Simulation summary

* Al2Ga2PSb3 (010) (space group Cm, #8), 6.3 Å thick: DFT (r2SCAN) calculated band gap 0.30 eV
* Hf2Ti2SnS10 (space group C2/m), sheet, 2 layers: HSE12s calculated band gap 1.52 eV
* AgCuNiSn (space group R-3m), (10-10) surface, 3.8 Å film: DFT (r2SCAN) calculated band gap 0.00 eV
* ordered Sn0.5Ge0.5Te (space group Cm, #8): hybrid DFT (HSE06) calculated band gap 0.32 eV